Simulation summary

r2SCAN run on Ga₆PbSi₄ (space group R3̄c) finished: density = 5.87 g/cm^3, decomposition energy (negative if stable) = 326 meV atom⁻¹, energy of cohesion = 3.18 eV/atom, D(EF) = 0.46 per eV per atom
r2SCAN run on Ba₃Ni₄P₄H₂ (space group I4/mmm) finished: density = 5.37 g/cm^3, decomposition energy (negative if stable) = 26 meV atom⁻¹, energy of cohesion = 4.12 eV/atom, D(EF) = 0.56 per eV per atom
r2SCAN run on Mg₃Al₂B₂ (space group P6̄m2) finished: density = 2.33 g/cm^3, energy of cohesion = 3.56 eV/atom, D(EF) = 0.31 per eV per atom
r2SCAN+D4 run on CdGa₂Ge₂Te₂Cl₂ (space group P3̄m1) finished: density = 4.92 g/cm^3, decomposition energy (negative if stable) = 10 meV atom⁻¹
rev-vdW-DF2 run on PdBrF (space group P2₁) finished: density = 5.57 g/cm^3, decomposition energy (negative if stable) = 11 meV atom⁻¹
r2SCAN+rVV10 run on lead molybdate (space group I4₁/amd) finished: density = 6.02 g/cm^3, decomposition energy (negative if stable) = 61 meV atom⁻¹, energy of cohesion = 5.36 eV/atom [observed: PbMoO4 (scheelite, I41/a): density = 6950 kg/m³ (298 K)]
r2SCAN run on CaCu5-type YFe5 (space group P6/mmm) finished: density = 6.80 g/cm^3, decomposition energy (negative if stable) = 21 meV atom⁻¹, energy of cohesion = 4.57 eV/atom, D(EF) = 0.81 per eV per atom
r2SCAN run on ScWTcRu (space group F4̄3m) finished: density = 11.50 g/cm^3, energy of cohesion = 6.48 eV/atom, D(EF) = 0.207 per eV per atom
r2SCAN+rVV10 run on Ba₂SrO₃ (space group Immm) finished: density = 5.79 g/cm^3, decomposition energy (negative if stable) = 21 meV atom⁻¹, energy of cohesion = 5.37 eV/atom
r2SCAN+rVV10 run on BaThTe₄ (space group P2₁) finished: density = 7.24 g/cm^3, decomposition energy (negative if stable) = -17 meV atom⁻¹, energy of cohesion = 4.58 eV/atom
r2SCAN+rVV10 run on cubic perovskite barium metaplumbate finished: density = 8.34 g/cm^3, decomposition energy (negative if stable) = 19 meV atom⁻¹, energy of cohesion = 4.75 eV/atom, D(EF) = 0.09 per eV per atom [observed: density = 8.3 g/cm³ (perovskite)]
PBEsol run on Ta₄PTe₄ (space group P4/mcc) finished: density = 8.08 g/cm^3, D(EF) = 0.32 per eV per atom
r2SCAN run on BaCaOsH₆ (space group F4̄3m) finished: density = 5.44 g/cm^3, decomposition energy (negative if stable) = 53 meV atom⁻¹, energy of cohesion = 3.54 eV/atom
rev-vdW-DF2 run on BaBiI (space group P4/nmm) finished: density = 6.79 g/cm^3, decomposition energy (negative if stable) = -35 meV atom⁻¹, D(EF) = 0.18 per eV per atom
r2SCAN run on Ca2Pt (space group Pnma) finished: density = 5.86 g/cm^3, decomposition energy (negative if stable) = 12 meV atom⁻¹, energy of cohesion = 4.09 eV/atom, D(EF) = 0.32 per eV per atom
r2SCAN run on KZn₂(BO₃)Cl₂ (space group R32) finished: density = 2.67 g/cm^3, decomposition energy (negative if stable) = -10 meV atom⁻¹, energy of cohesion = 4.39 eV/atom
r2SCAN run on Nb₃Al₂C (space group P4₁32) finished: density = 6.41 g/cm^3, decomposition energy (negative if stable) = -24 meV atom⁻¹, energy of cohesion = 6.24 eV/atom, D(EF) = 0.29 per eV per atom
r2SCAN+rVV10 run on Sr₃Pd₂O₅ (space group Immm) finished: density = 6.37 g/cm^3, decomposition energy (negative if stable) = 30 meV atom⁻¹, energy of cohesion = 5.05 eV/atom, D(EF) = 0.06 per eV per atom
r2SCAN run on Na₂ThTi₃O₉ (space group Pnma) finished: density = 5.52 g/cm^3, decomposition energy (negative if stable) = 9 meV atom⁻¹, energy of cohesion = 6.43 eV/atom
r2SCAN+rVV10 run on lithium tetrachloroaluminate (space group Cmcm) finished: density = 2.16 g/cm^3, decomposition energy (negative if stable) = 5 meV atom⁻¹, energy of cohesion = 3.72 eV/atom
r2SCAN+rVV10 run on RbPt₃Bi₂ (space group I4/mmm) finished: density = 11.02 g/cm^3, decomposition energy (negative if stable) = 303 meV atom⁻¹, energy of cohesion = 4.03 eV/atom, D(EF) = 0.63 per eV per atom
r2SCAN run on orthorhombic Y(CO₃)(OH) finished: density = 3.87 g/cm^3, decomposition energy (negative if stable) = -6 meV atom⁻¹, energy of cohesion = 5.97 eV/atom
r2SCAN run on ScOsP (space group P-62m) finished: density = 9.86 g/cm^3, decomposition energy (negative if stable) = 38 meV atom⁻¹, energy of cohesion = 6.27 eV/atom, D(EF) = 0.31 per eV per atom
r2SCAN run on KBaTaO₄ (space group I4mm) finished: density = 6.42 g/cm^3, decomposition energy (negative if stable) = -5 meV atom⁻¹, energy of cohesion = 6.15 eV/atom